DFT results

Calculations on Na2LiNi3O6 (P-1) with DFT (PBEsol) yield a longest distance from Na to its first shell of neighbours of 2.324 Å.
Calculations on Na4SiO4 (P-1) ([010] axis strained uniaxially by -2%) with DFT (PBE) yield a longest distance from Na to its first shell of neighbours of 2.503 Å and a mean transverse strain of 0.500 %.
Calculations on NaCO2 (P21/c) (+0.5% uniaxial strain along [010]) with DFT (PBEsol) yield a longest distance from Na to its first shell of neighbours of 2.524 Å and a mean transverse strain of -0.199 %.
Calculations on Na2FBr (Pmmn) (-0.8% biaxial strain in the (100) plane) with DFT (PBE) yield a longest distance from Na to its first shell of neighbours of 2.492 Å and a strain normal to the (100) plane of 0.369 %.